{"formula": "CoSeO4·5H2O", "sg": "P-1", "xc": "r2SCAN+U+rVV10", "distance between the nearest hydrogen and oxygen atoms [angstrom]": 0.97, "distance between the nearest selenium and oxygen atoms [angstrom]": 1.64, "distance between the nearest cobalt and oxygen atoms [angstrom]": 2.02}
{"formula": "CuMg5Cl12", "sg": "C2/m", "xc": "r2SCAN+rVV10", "distance between the nearest copper and chlorine atoms [angstrom]": 2.35, "distance between the nearest magnesium and chlorine atoms [angstrom]": 2.44}
{"formula": "Ba4Pd4In", "sg": "P4_2/n, no. 86", "xc": "r2SCAN meta-GGA", "distance between the nearest palladium and indium atoms [angstrom]": 2.68, "distance between the nearest barium and palladium atoms [angstrom]": 3.13}
{"formula": "MoSb2Se", "sg": "P2_1/c, no. 14", "xc": "r2SCAN meta-GGA", "distance between the nearest molybdenum and selenium atoms [angstrom]": 2.49, "distance between the nearest molybdenum and antimony atoms [angstrom]": 2.83, "NN Sb–Sb separation [angstrom]": 2.87}